Calculated properties

Q: What does r2SCAN+rVV10 give for the reaction Mo(CO)6 → Mo(CO)5* + CO at a full inhibitor layer of methanesulfonic acid (bound by MeSO3H + OH* → CH3SO3* + H2O; 3.4 per nm²), less one molecule per cell, on amorphous SiO2 with 4.1×10¹⁴ OH/cm² (1.45 nm² cell) (remark: one patch of a glass that a learned potential made; the slab has a lower form)?
A: The partial charge of the reacting O atom at the transition state from Bader analysis is -1.67 e, the partial charge of the reacting Mo atom at the transition state from Bader analysis is 1.41 e and the partial charge of the reacting C atom at the transition state from Bader analysis is 1.22 e.

Q: What does r2SCAN+rVV10 give for the reaction O-H* + Ru(tmm)(CO)3 → O-Ru(CO)3(tmm·H)* (Ru(tmm)(CO)3 = tricarbonyl(trimethylenemethane)ruthenium) at a full inhibitor layer of acetylacetone (enol) (bound by Hacac + OH* → C5H7O2* + H2O; 3.3 per nm²) on amorphous HfO2 with 6.7×10¹⁴ OH/cm² (1.19 nm² cell) (remark: a surface atom is drawn up, over an unknown barrier; an unconfirmed saddle; one patch of a glass that a learned potential made)?
A: The partial charge of the reacting O atom at the transition state from Bader analysis is -1.19 e, the partial charge of the reacting H atom at the transition state from Bader analysis is 0.43 e, the partial charge of the reacting Ru atom at the transition state from Bader analysis is 1.05 e and the partial charge of the reacting C atom at the transition state from Bader analysis is -0.17 e.

Q: What does r2SCAN+rVV10 give for the reaction Mo(CO)6 → Mo(CO)5* + CO at a full inhibitor layer of pivalic acid (bound by tBuCOOH + OH* → C5H9O2* + H2O; 3.6 per nm²), less one molecule per cell, on amorphous Al2O3 with 7.2 OH per nm² (1.11 nm² cell) (remark: one patch of a glass that a learned potential made; the slab has a lower form)?
A: The partial charge of the reacting O atom at the transition state from Bader analysis is -1.42 e, the partial charge of the reacting Mo atom at the transition state from Bader analysis is 1.43 e and the partial charge of the reacting C atom at the transition state from Bader analysis is 1.18 e.

Task: estimate the r2SCAN+rVV10 result for the reaction [C4H10O3Si]H* + Hf(NMe2)4 → [C4H10O3Si]Hf(NMe2)3* + HNMe2 (Hf(NMe2)4 = tetrakis(dimethylamido)hafnium) at a full inhibitor layer of butyltrihydroxysilane (bound by Si(nBu)(OH)3 + NH2* → SiC4H11O3* + NH3; 3.4 per nm²) on amorphous Si3N4 with 4.3 NH2 and 4.3 NH per nm² (1.16 nm² cell) (remark: one patch of a glass that a learned potential made; the slab has a lower form).
Answer: partial charge of the reacting O atom at the transition state from Bader analysis -1.53 e, partial charge of the reacting H atom at the transition state from Bader analysis 0.56 e, partial charge of the reacting Hf atom at the transition state from Bader analysis 2.42 e and partial charge of the reacting N atom at the transition state from Bader analysis -1.25 e

Q: What does r2SCAN+rVV10 give for the reaction [C5H6O2]H* + Hf(NMe2)4 → [C5H6O2]Hf(NMe2)3* + HNMe2 (Hf(NMe2)4 = tetrakis(dimethylamido)hafnium) at a full inhibitor layer of acetylacetone (enol) (bound by Hacac → C5H7O2* + ½ H2; 2.5 per nm²), less one molecule per cell, on clean (0001) facet of Ru (1.57 nm² cell) (remark: an unconfirmed saddle)?
A: The partial charge of the reacting O atom at the transition state from Bader analysis is -1.17 e, the partial charge of the reacting H atom at the transition state from Bader analysis is 0.63 e, the partial charge of the reacting Hf atom at the transition state from Bader analysis is 2.40 e and the partial charge of the reacting N atom at the transition state from Bader analysis is -1.25 e.

Task: estimate the r2SCAN+rVV10 result for the reaction [C5H7O2]* + Ru(tmm)(CO)3 → [C5H7O2]Ru(tmm)(CO)2* + CO (Ru(tmm)(CO)3 = tricarbonyl(trimethylenemethane)ruthenium) at a full inhibitor layer of acetylacetone (enol) (bound by Hacac + OH* → C5H7O2* + H2O; 2.8 per nm²), less one molecule per cell, on Cu2O(100) model of the Cu native oxide, with 5.6 bridging OH sites per nm² (1.43 nm² cell) (remark: an unconfirmed saddle).
Answer: partial charge of the reacting O atom at the transition state from Bader analysis -1.23 e, partial charge of the reacting Ru atom at the transition state from Bader analysis 0.89 e and partial charge of the reacting C atom at the transition state from Bader analysis 1.09 e